Simulation summary

| formula | space group | case | method | remark | boron-11 hyperfine tensor eigenvalue closest to zero [MHz] | middle ¹¹B hyperfine tensor eigenvalue (ordered by magnitude) [MHz] | ¹¹B hyperfine tensor eigenvalue of largest magnitude [MHz] | core-polarization contribution to the ¹¹B isotropic hyperfine coupling constant [MHz] |
|---|---|---|---|---|---|---|---|---|
| h-BN | P63/mmc, No. 194 | Al_B–V_N center, at the measured lattice, charge 0, spin 1/2, about C2 symmetry, nucleus: B with 2 N at 1.43 Å, with the most spin, mean of 2 alike | DFT-HSE06 | in a test radical the isotropic part was over 25% off the all-electron value | 229 | 231 | 293 | -20.2 |